Calculated properties

Sc2Y2O (P4/mmm), lutetium-for-scandium substitution (Lu_Sc) (12-fold site), 1 in 12 by r2SCAN+SOC -> density of states within about 0.4 eV of the Fermi level 1.048 states/eV per atom
Ga4Nb2Ti (I4/mmm) by GGA-PBEsol -> density of states within about 0.4 eV of the Fermi level 0.412 states/eV per atom
γ′-Co3Ta, beryllium-for-cobalt substitution (Be_Co), 8.33% Be by GGA-PBEsol -> density of states within about 0.4 eV of the Fermi level 0.958 states/eV per atom
Co8Pt (I4/mmm) by r²SCAN -> density of states within about 0.4 eV of the Fermi level 0.801 states/eV per atom, spin polarisation near the Fermi level -68.50 %, largest spin moment on one atom 1.979 μB
SnRh2Cr (P4/mmm), platinum-for-rhodium substitution (Pt_Rh), 1 in 16 by N12 -> density of states within about 0.4 eV of the Fermi level 0.780 states/eV per atom, spin polarisation near the Fermi level 48.69 %, net spin moment of the cell 28.05 μB, largest spin moment on one atom 3.016 μB
SnAg2GeTe4 (Fmm2), neutral hydrogen interstitial (H_i), 32-atom cell by r2SCAN+SOC -> density of states within about 0.4 eV of the Fermi level 0.200 states/eV per atom
AlB2-type MnB2 (P6/mmm), Ge substituting for Mn, 1 in 8 by HSE (remark: not the ground state) -> density of states within about 0.4 eV of the Fermi level 0.215 states/eV per atom, spin polarisation near the Fermi level -5.78 %, net spin moment of the cell 28.32 μB, largest spin moment on one atom 4.105 μB
Pt12ScMg3 (P4/mmm), neutral magnesium on the platinum site (Mg_Pt) (site 3 of 5), 32-atom cell by HSE -> density of states within about 0.4 eV of the Fermi level 0.562 states/eV per atom
InPtF6 (C2/m), germanium-for-indium substitution (Ge_In), 1 in 4 by vdW-DF -> density of states within about 0.4 eV of the Fermi level 0.380 states/eV per atom
Al2Pd (Fm-3m) by HSE (remark: doubtful) -> density of states within about 0.4 eV of the Fermi level 0.284 states/eV per atom
Au4Ag3CdIn (Cm) by HSE -> density of states within about 0.4 eV of the Fermi level 0.262 states/eV per atom
MgCu2O3 (Pmmn) by GGA-PBEsol -> density of states within about 0.4 eV of the Fermi level 0.346 states/eV per atom
Y8GeAs3Te4 (R-3m) by r2SCAN+SOC -> density of states within about 0.4 eV of the Fermi level 0.326 states/eV per atom
Ni7Ti4Ge6 (Im-3m), zinc-for-nickel substitution (Zn_Ni) (6-fold site), 1 in 14 by DFT-LDA -> density of states within about 0.4 eV of the Fermi level 0.872 states/eV per atom
Al3Au8La3 (P-1) by r2SCAN+SOC -> density of states within about 0.4 eV of the Fermi level 0.472 states/eV per atom
CuYMg (P-62m), lutetium-for-yttrium substitution (Lu_Y), 16.7% Lu by r²SCAN -> density of states within about 0.4 eV of the Fermi level 0.764 states/eV per atom
Ti5O9 (P-1), As substituting for O (site 8 of 9), 1 in 18 by HSE (remark: doubtful: the cell isn't fully relaxed) -> density of states within about 0.4 eV of the Fermi level 0.004 states/eV per atom, net spin moment of the cell 3 μB, largest spin moment on one atom 0.713 μB
A15 PtCr3 by DFT-LDA -> density of states within about 0.4 eV of the Fermi level 1.398 states/eV per atom
SnPt5P (P4/mmm), neutral missing platinum atom (v_Pt) (12-fold site), 28-atom cell by r2SCAN+SOC -> density of states within about 0.4 eV of the Fermi level 0.326 states/eV per atom
aluminium (I4/mmm), substitutional indium atom (In_Al), 1 in 36 by DFT-LDA -> density of states within about 0.4 eV of the Fermi level 0.385 states/eV per atom
W3ReS7Se (P3m1), Te substituting for S (site 7 of 7), 1 in 21 by r2SCAN+rVV10 -> density of states within about 0.4 eV of the Fermi level 0.213 states/eV per atom
ZnPd2Y3 (P-3m1) by DFT-LDA -> density of states within about 0.4 eV of the Fermi level 0.694 states/eV per atom
NbTaTi2C2 (P3m1), hafnium-for-tantalum substitution (Hf_Ta) (site 1 of 2), 12.5% Hf by MS-B86bl -> density of states within about 0.4 eV of the Fermi level 0.719 states/eV per atom
Hf4BaS8 (R-3m), neutral missing hafnium atom (v_Hf) (site 1 of 2), 26-atom cell by r2SCAN+SOC (remark: doubtful) -> density of states within about 0.4 eV of the Fermi level 0.360 states/eV per atom
Ti5Zn2Ga5 (C2/m), neutral Zn vacancy, 36-atom cell by r²SCAN -> density of states within about 0.4 eV of the Fermi level 0.603 states/eV per atom
FeMn4Ge3 (P-31m), neutral iron on the germanium site (Fe_Ge), 32-atom cell by DFT-LDA -> density of states within about 0.4 eV of the Fermi level 0.629 states/eV per atom, spin polarisation near the Fermi level -31.99 %, net spin moment of the cell 58.75 μB, largest spin moment on one atom 3.584 μB
V7Ge (I4/mmm) by GGA-PBEsol -> density of states within about 0.4 eV of the Fermi level 1.244 states/eV per atom
AlCuPt2 (P4/mmm) by GGA-PBEsol -> density of states within about 0.4 eV of the Fermi level 0.214 states/eV per atom
PbPd2Sc2 (P4/mbm) by r²SCAN -> density of states within about 0.4 eV of the Fermi level 0.476 states/eV per atom, shear modulus (Hill average) 34.83 GPa, Young's modulus (Hill average) 93.92 GPa, elastic constant C11 155.8 GPa, elastic constant C12 83.94 GPa, elastic constant C13 77.58 GPa
SnSbAs2 (R3m), Cd substituting for Sb, 1 in 7 by GAM (remark: doubtful: the average over energy may be far from the value at the Fermi level itself, and can even change the other way) -> density of states within about 0.4 eV of the Fermi level 0.394 states/eV per atom
GaZn2Sc (P4/mmm), indium-for-gallium substitution (In_Ga), 1 in 8 by r2SCAN+SOC -> density of states within about 0.4 eV of the Fermi level 0.510 states/eV per atom
Ti8C4O3 (C2/m), sulfur-for-carbon substitution (S_C) (site 3 of 3), 1 in 8 by GGA-PBEsol -> density of states within about 0.4 eV of the Fermi level 0.454 states/eV per atom